Simulation summary

Within r²SCAN, polar orthorhombic HfO2 (space group 29) with cation-site La at 12.5% and compensating O vacancies on 3.12% of the O sublattice (zero stress, single Hf28La4O62 SQS, lowest-energy unconstrained switching path found, 32 f.u. reversed) (remark: not checked against measurements) is found to have a switching barrier of 86.8 meV per formula unit.

wurtzite Al0.67Sc0.33N doped with 16.7% B on the cation sites ((0001) epitaxial film, biaxial strain of -2%, alloy modelled by one Al24Sc16B8N48 SQS, spatially uniform P reversal passing through hexagonal BN-like layers) was studied in PBEsol (remark: the same calculation in r2SCAN+rVV10 missed its lab check; real films switch at far lower fields), where its intrinsic coercive field from the path's steepest slope (forward) equals 30.5 MV/cm and its intrinsic coercive field from the path's steepest slope (backward) equals 23.0 MV/cm.

Within r²SCAN, Ni at an interstitial site in 4H-silicon carbide is found to have a Bader charge of the Ni atom (defect charge +2) of 0.52 e, a Bader charge of the Ni atom (defect charge +1) of 0.13 e and a Bader charge of the Ni atom (defect charge 0) of -0.08 e.

Within ωB97X-D3(BJ), the abstraction transition state of AlH(CH3)2(g) + Cl(g) → AlH(CH2)(CH3)(g) + HCl(g) (S = 1/2 pathway) is found to have a magnitude of the imaginary frequency of 151 cm-1, a Al-Cl distance (additional bond between the two reactants) of 2.65 Å, a Al-Cl Mayer bond order (additional bond between the two reactants) of 0.32, a total Hirshfeld charge on the first reactant's atoms of 0.03 e and a net spin population on the first reactant's atoms of 0.89.

Within r2SCAN-D4//ωB97X-D3(BJ), the gas-phase dissociative ionization e⁻ + GeF3(NH2) → GeF3⁺ + NH2 + 2 e⁻ (remark: not checked against measurements) is found to have a thermochemical threshold energy at 0 K of 13.80 eV.

Within r²SCAN, Ti at the grain boundary of a Σ5 (001) twist bicrystal of fcc Rh (substitutional at Rh site, 1.38 solute atoms/nm²) is found to have a shortest Ti-Rh distance of 2.60 Å, a Bader charge of the Ti solute of 1.56 e and an expansion normal to the boundary, relative to the clean one of 0.00 Å.

Tetrakis(dimethylamido)hafnium adsorbed on a full inhibitor layer of pyridine (bound by pyridine → C5H4N* + ½ H2; 4.5 per nm²), less one molecule per cell, on clean (100)-oriented TiN surface (1.78 nm² surface unit cell, gas-phase pressure of 10 Pa) was studied in transition-state theory on optB88-vdW//r2SCAN+rVV10 (remark: not checked against measurements; its electronic state is in doubt; with estimated vibrations), where its log10 of the equilibrium fractional coverage by the intact molecule, ignoring reactions (250 °C) equals -7.7.

The ligand transfer F* + HCl → Cl* + HF, which hands Cl to a top Zn atom (originally bonded to 4 F and 1 O) on fluorinated (10-10) facet of wurtzite-phase ZnO carrying 11.9 F per square nanometre (1.34 nm^2 surface supercell) was studied in ωB97M-V//r2SCAN+rVV10 (remark: r2SCAN+rVV10 missed its lab check on barriers; the surface is metastable, as it has a lower form), where its activation barrier (from the adsorbed state) equals 0.17 eV, its transition-state energy (relative to the separated reactants) equals -0.18 eV and its reverse barrier (from the adsorbed products) equals 0.27 eV.

Within r²SCAN, a free-standing 1.81 nm thick (110) film of molybdenum disilicide (MoSi2) (space group I4/mmm, tetragonal) (8 atomic planes, ordered array of 5.6 F adatoms per nm² on the upper surface, at 300 K, current flow in the [1-1-1] direction, resolved by projecting onto atom-centered spheres) is found to have a share of the ballistic conductance (layer 6 from the top, Mo/Si) of 4.9 %, a share of the ballistic conductance (layer 7 from the top, Mo/Si) of 6.1 % and a share of the ballistic conductance (layer 8 from the top, Mo/Si) of 30.9 %.

gaseous SnCl2(NH2)2 (name: diamidodichlorotin) was studied in PBE0-D3(BJ)//ωB97X-D3(BJ) (remark: not checked against measurements), where its vertical ionization energy equals 9.94 eV, its adiabatic ionization energy equals 9.17 eV, its vertical electron affinity equals 0.25 eV, its adiabatic electron affinity equals 1.59 eV and its anion vertical detachment energy equals 2.94 eV.

Within LC-ωPBE-D3(BJ)/SMD//B3LYP-D4, the aqueous cleavage of the Ga-O bond of Ga(OH)2(H2O)-OIn(OH)2(H2O) (a cluster model of an oxide of In, Ga, Zn or Sn, such as IGZO or ITO) by H2O2 (keeping its O-O bond) (3 extra explicit H2O, [etchant] = 1 M, incoming ligand coordinates to the metal first) (remark: this method missed its lab check; includes the metal's uptake of water; the metal may hold too few waters; forms with a further bridge, which can be much lower, were left out) is found to have a Gibbs energy of the reactant complex relative to the separated reactants (25 °C) of -31.5 kJ/mol, a Gibbs energy of the first transition state relative to the separated reactants (Ga-O forms and H transfer, 25 °C) of -5.0 kJ/mol, a Gibbs energy of the intermediate relative to the separated reactants (with the bond whole and a new group other than water on the metal, 25 °C) of -21.6 kJ/mol, a Gibbs energy of the second transition state relative to the separated reactants (Ga-O breaks, 25 °C) of 12.4 kJ/mol and a Gibbs energy of the product complex relative to the separated reactants (25 °C) of -14.2 kJ/mol.

Within PBE0-D3(BJ)//ωB97X-D3(BJ), the gas-phase ion-pair formation e⁻ + RhCp(CO)(N2) → Rh(CO)(N2)⁺ + Cp⁻ + e⁻ (remark: not checked against measurements) is found to have a thermochemical threshold energy at 0 K of 9.13 eV.

A C atom (bonded to 2 H, N and C) of intact adsorbed BuNH2 on Ru(0001)-(1×1)-H with H in all fcc hollows (adsorption density 0.99 nm⁻²) was studied in r2SCAN on r2SCAN+rVV10 geometries (remark: the hole is probably overscreened in this small cell), where its Bader charge of C (with the core hole, counting its charge) equals -0.76 e and its adsorbate's gain of Bader electrons with the core hole (which overstates the charge transfer) equals 0.32.

An I atom (bonded to Hf, and to 3 Ir of the surface) of intact adsorbed HfI4 on bare Ir(111) (coverage 0.98 per nm²) was studied in r2SCAN+rVV10 (remark: partly dissociated, with a bond stretched by over 18%; at best metastable, as a reacted form is lower), where its bond length I-Hf equals 3.33 Å, its shortest bond length I-Ir (to the surface) equals 2.71 Å, its longest bond length I-Ir (to the surface) equals 2.81 Å and its height above the adsorbate-free surface's top heavy atom equals 2.3 Å.

The etch step (*Si)2SiBr2 → the surface without it + SiBr2(g) (SiBr2 leaving; once the site has reacted with 1 HBr) on Si(111) with one Br bonded to every outermost Si atom (1.15 nm^2 surface supercell) was studied in transition-state theory on r2SCAN+rVV10 (remark: this method missed its lab check on barriers; includes the strain of a crowded layer; other bonds change too), where its log10 of the rate constant of crossing the barrier in s⁻¹ (25 °C) equals -1.5, its log10 of the rate constant of crossing the barrier in s⁻¹ (250 °C) equals 5.1 and its log10 of the rate constant of crossing the barrier in s⁻¹ (600 °C) equals 8.6.

Within HSE06 ΔSCF on r2SCAN+rVV10 geometries, a C atom (in C12H27HfO3; bonded to 3 H and C; one of 9 alike) of the adsorbed product of the step O-H* + Hf(OtBu)4 → O-Hf(OtBu)3* + tBuOH on hydroxylated m-HfO2(-111) slab with 2.3 singly coordinated and 2.3 bridge-bonded OH groups per nm² of surface (adsorption density 0.76 nm⁻²) (remark: its lab check passed, but had no case like this; the product may have lower forms) is found to have a core-level C 1s binding energy (from the vacuum level of the adsorbate-free surface, calibrated to one measured line) of 290.24 eV.